Computed values

Compound	Space group	Method	Lattice parameter a [Å]	Density [g/cm³]	Mean distance to the closest neighbouring atom [Å]	Shortest Si nearest-neighbour distance [Å]	Distance from Si to its farthest first-shell neighbor [Å]
LiScNiSi	F-43m	HSE06	5.937	4.401	2.571	2.571	2.571